Calculated properties

ordered In0.2Al0.8As0.2Sb0.8 (R3m, rhombohedral) was studied in HSE06, where its calculated widest gap near the Fermi level equals 0.592 eV and its calculated gap between filled and empty levels equals 0.592 eV.